GaIrRhZn (F$\bar{4}$3m, no. 216) by optB86b-vdW → formation energy -0.48 eV per atom
AgAuCuLa (R3m, no. 160) by r2SCAN+SOC → formation energy -0.39 eV per atom
MgSe$_{4}$W (P2/c, no. 13) by LDA → formation energy -0.43 eV per atom
Co$_{2}$Mn$_{9}$Pt (P$\bar{3}$m1, no. 164) by AM05 (remark: doubtful: it includes the strain energy of another functional's geometry) → formation energy -0.03 eV per atom
Rb2P3N3 (Fmmm) by r²SCAN → formation energy 0.04 eV per atom
Au$_{3}$Se$_{4}$Ta (P$\bar{4}$3m, no. 215) by PET-MAD-S 1.6 (machine-learned potential) → formation energy -0.38 eV per atom
AlSi (P2$_{1}$/m, no. 11) by PET-OMat-S (machine-learned potential) → formation energy 0.19 eV per atom
AgHfIrSc (F$\bar{4}$3m, no. 216) by BLYP+SOC → formation energy -0.63 eV per atom
NiPdTi$_{4}$ (P4/mmm, no. 123) by PBEsol → formation energy -0.39 eV per atom
HfN$_{2}$Zn (R$\bar{3}$m, no. 166) by GAM → formation energy -0.35 eV per atom
ordered InP$_{0.2}$As$_{0.8}$ (I$\bar{4}$m2, no. 119) by PBEsol+D3(BJ) → formation energy -0.13 eV per atom
Nb$_{2}$PdS$_{4}$SeTe (Cm, no. 8) by rVV10 → formation energy -0.81 eV per atom
AsLi$_{4}$P$_{3}$Zn$_{4}$ (Cm, no. 8) by vdW-DF2 → formation energy -0.54 eV per atom
AlAu$_{4}$Mg$_{3}$ (P4/mmm, no. 123) by r2SCAN+D3(BJ)-ATM+SOC → formation energy -0.56 eV per atom
KRbH2F4 (I422) by r²SCAN → formation energy -2.41 eV per atom
Cl$_{6}$Fr$_{2}$GaNa (Fm$\bar{3}$m, no. 225) by PBEsol → formation energy -1.68 eV per atom
ordered In$_{0.6}$Ga$_{0.4}$P (I$\bar{4}$m2, no. 119) by r²SCAN → formation energy -0.41 eV per atom
MoPt$_{2}$Se$_{8}$Sn (P2/m, no. 10) by optB88-vdW → formation energy -0.30 eV per atom
Cu$_{2}$S$_{2}$SeZr (Cm, no. 8) by PET-OMAD-S+D3(BJ) (machine-learned potential) → formation energy -0.89 eV per atom
CuGeZr$_{2}$ (P4/mmm, no. 123) by LDA → formation energy -0.45 eV per atom
Hf2VTiN4 (Pmm2) by SevenNet-0 (machine-learned potential) → formation energy -1.57 eV per atom
As$_{3}$Sn (Pmm2, no. 25) by HSE06 → formation energy 0.04 eV per atom
Cl$_{2}$CrO$_{2}$Sr$_{2}$ (I4/mmm, no. 139) by r2SCAN+rVV10 (remark: not the ground state) → formation energy -2.74 eV per atom
LaY3Ag2 (P4/mmm) by HSE06 (remark: doubtful: it includes the strain energy of another functional's geometry) → formation energy -0.21 eV per atom